Simulation summary

Q: What does r2SCAN on r2SCAN+rVV10 geometries give for a surface Si atom (bonded to 4 Ti and Si, and to Ru of the adsorbate; 0.1 Å above the adsorbate-free surface's top heavy atom) beside intact adsorbed RuCp2 on clean C54-TiSi2(001) slab (surface coverage 0.64 nm⁻²) (remark: the thin slab distorts; the surface is metastable, as it has a lower form; partly dissociated, with a bond stretched by over 18%)?
A: The Bader charge of Si (ground state) is -0.18 e and the Bader charge of Si (with the core hole, counting its charge) is -0.87 e.

Task: estimate the r2SCAN on r2SCAN+rVV10 geometries result for a surface Si atom (bonded to 3 N, and to O of the adsorbate; 1.4 Å below the adsorbate-free surface's top heavy atom) beside reacted butanal (turned into C4H10NO (with NH2 from the slab, on Si)) on (0001)-oriented β-Si3N4 with surface concentrations of 6.0 × 10¹⁴ NH2/cm² and 6.0 × 10¹⁴ NH/cm² (surface coverage 0.67 nm⁻²) (remark: other products may be lower).
Answer: Bader charge of Si (ground state) 3.12 e and Bader charge of Si (with the core hole, counting its charge) 3.17 e

Task: estimate the r2SCAN on r2SCAN+rVV10 geometries result for a surface Si atom (bonded to 4 Ni and Si, and to F of the adsorbate; 0.1 Å above the adsorbate-free surface's top heavy atom) beside reacted CH2F2 (split into CH2F (on Si) and F (on Si)) on bare NiSi (010) substrate (Pnma axes, b < a, c) (surface coverage 0.89 nm⁻²) (remark: the thin slab distorts; the surface is metastable, as it has a lower form; other products may be lower).
Answer: Bader charge of Si (ground state) 1.04 e and Bader charge of Si (with the core hole, counting its charge) 0.38 e

Task: estimate the r2SCAN on r2SCAN+rVV10 geometries result for a surface Si atom (bonded to 3 Si, and to Hf of the adsorbate; level with the adsorbate-free surface's top heavy atom) beside the adsorbed product of the step Si-H* + HfBr4 → Si-HfBr3* + HBr on Si(100)-(2×1):H with H–Si–Si–H dimers (surface coverage 0.85 nm⁻²) (remark: the product may have lower forms).
Answer: Bader charge of Si (ground state) -0.34 e and Bader charge of Si (with the core hole, counting its charge) -1.40 e

Task: estimate the r²SCAN result for the F_C–N_C center in 4H-SiC (4H phase, 0 charge state, occupying two C sites, one coordinated by 4 Si at 1.89 Å and the other by 4 Si at 1.88–1.90 Å).
Answer: Bader charge of Si (one atom 1.7 Å from the defect's centre) 1.96 e, Bader charge of Si (one atom 2.1 Å from the defect's centre) 2.81 e, Bader charge of Si (one atom 2.3 Å from the defect's centre) 2.29 e, Bader charge of C (one atom 2.5 Å from the defect's centre) -2.69 e, Bader charge of Si (one atom 2.6 Å from the defect's centre) 1.90 e and Bader charge of C (one atom 2.8 Å from the defect's centre) -2.76 e

Q: What does r2SCAN on r2SCAN+rVV10 geometries give for a Si atom (in H5Si2; bonded to 3 H and Si) of reacted Si2H6 (split into H5Si2 (on O) and H (on Si)) on dried a-SiO2 slab with a free OH coverage of 1.4 nm⁻² and strained Si exposed at the surface (surface coverage 0.69 nm⁻²) (remark: one small patch, and a learned potential made the glass; the surface is metastable, as it has a lower form; other products may be lower)?
A: The Bader charge of Si (ground state) is 2.11 e, the Bader charge of Si (with the core hole, counting its charge) is 0.88 e and the adsorbate's gain of Bader electrons with the core hole (which overstates the charge transfer) is 0.11.

Task: estimate the r²SCAN result for Si_N in GaN (charge -1, atom: Si with 4 Ga at 2.19 to 2.20 Å, part of the defect).
Answer: Bader charge of Si (ground state) -0.16 e

Task: estimate the r2SCAN on r2SCAN+rVV10 geometries result for a Si atom (in C4H12NSi; bonded to 2 H and N, and to Co of the surface) of reacted SiH3(NEt2) (split into C4H12NSi (on Co and Si) and H (on Co and Si)) on clean Si-Co-Si trilayer-terminated CoSi2(111) (surface coverage 0.91 nm⁻²) (remark: other products may be lower).
Answer: Bader charge of Si (ground state) 2.01 e, Bader charge of Si (with the core hole, counting its charge) 1.19 e and adsorbate's gain of Bader electrons with the core hole (which overstates the charge transfer) 0.99